Calculated properties

| Crystal | Space group | System | Theory | avg. E_bind of Na in the lattice [eV atom⁻¹] | V_avg for 100% Na extraction [V] | Relative volume increase over the lattice with all sodium extracted [%] | E_hull of the fully Na-depleted phase (that phase excluded from the hull) [meV atom⁻¹] | Energy per unit mass of cathode active material vs. Na [Wh/kg] |
|---|---|---|---|---|---|---|---|---|
| Na2CoP2O7 | C2/c | element: Na | r2SCAN | 4.06 | 4.06 | 17.7 | 61 | 781 |